1. PrNi₂P₂ in I4/mmm, (101)-oriented surface, P termination above Ni: r2SCAN change in distance of the outermost P atoms from the slab midplane on relaxation -0.08 Å
2. potassium selenate tellurate in C2/c, (101̄)-oriented surface, K termination above H: r2SCAN change in distance of the outermost K atoms from the slab midplane on relaxation -0.40 Å